Simulation summary

r²SCAN gives PtBaSe (space group P6₃/mmc, No. 194) (on the lattice of BaPtTe) an average nearest-neighbor distance of 2.982 Å and a mean distance between the selenium site and the 3 closest atoms of 2.694 Å.
r²SCAN predicts that Mg2SiGeO6 (space group C2/m) has a formation energy of -2.56 eV/atom.
GGA-PBEsol predicts that ZnAg₆ (space group C2/m, No. 12) has a N(E) within ~0.2 eV of E_F of 0.275 states/eV per atom.
r²SCAN+D3(BJ) predicts that Pd₂TiZrSi₂ (space group P4̄m2, No. 115) has a mean atomic volume of 17.4 A^3/atom.
HSE gives Cd5S4Se (space group R3m) (at 6 GPa) a volume change of -8.270 %.
GGA-PBEsol predicts that Rh₃PtSr₂ (space group R3̄m, No. 166) has a bulk modulus B of 129 GPa.
HSE gives ZnSr₂S₂F₂ (space group P4̄m2, No. 115) (remark: without LO-TO splitting) an ω_max(Γ) of 346 cm-1.
LDA gives InCsTe₂ (space group C2, No. 5) (remark: doubtful: it includes the strain energy of another functional's geometry) a formation energy of -0.64 eV/atom.